DFT results

Within HSE06 ΔSCF on r2SCAN+rVV10 geometries, a surface Zn atom (bonded to 4 O; 1.3 Å below the adsorbate-free surface's top heavy atom; one of 2 alike) beside intact adsorbed H2O on ZnO(0001) (wurtzite, hydroxylated, 5.6 bridging OH/nm²) (at a coverage of 0.92/nm²) (remark: the slab has an unscreened polarization field; the slab's own field lowers the top's lines by roughly 0.2 eV against the substrate's; a bond of the surface opens) is found to have a core-level Zn 2p3/2 binding-energy shift (relative to the substrate's own line) of 0.50 eV.